First-principles data

We ran HSE06 hybrid DFT on TaNb2Mo7W [Cm] (remark: doubtful: it includes the strain energy of another functional's geometry) and found that its energy of mixing ΔE_mix (reference states: TaNb2W8 and TaNb2Mo8, both in space group C2/m) is -1.573 meV/atom.